Formula; Symmetry; System; Theory; Remark; Calculated energy band gap [eV]
ordered GeS0.5Se0.5; -; isolated sheet; HSE06@PBE; -; 1.53
NbW2ReS8; Pmm2; -2.4% biaxial strain in the (010) plane, other dimensions held; GFN1-xTB (tight binding); doubtful: it relaxed to a cell whose proportions differ from the given one's by over 8%; 0.00